When NaSr2BiS4 [Cmmm] is calculated with r2SCAN meta-GGA, the formation energy is -1.7 eV/atom.
When Mg6CoGe2H6 [P-3m1] is calculated with r2SCAN meta-GGA, the formation energy is -0.3 eV/atom.